formula	symmetry	theory	V/N [Å³/atom]
ZrPtSe3Te	P3m1	HSE06+D3(BJ)	22.9